{"compound": "monoclinic (P21/c) HfO2 with Gd on 6.25% of the cation sites, Ti on 3.12% of the cation sites and compensating vacancies on 1.56% of the O sites", "system": "stress-free, one quasi-random Hf29Gd2TiO63 cell", "method": "r²SCAN", "remark": "not checked against measurements", "energy relative to the polar orthorhombic Pca2_1 phase [meV per formula unit]": -54.0}
{"compound": "monoclinic (P21/c) HfO2 with Gd on 12.5% of the cation sites and Nb on 12.5% of the cation sites", "system": "stress-free, one quasi-random Hf24Gd4Nb4O64 cell", "method": "GGA-PBEsol", "remark": "not checked against measurements", "energy relative to the polar orthorhombic Pca2_1 phase [meV per formula unit]": -35.3}